CrSi2B2 [Pnnm] by PBE → mean atomic volume 10.6 Å3/atom
Rh2TiAl [Fm-3m] by PBEsol → mean atomic volume 13.8 Å3/atom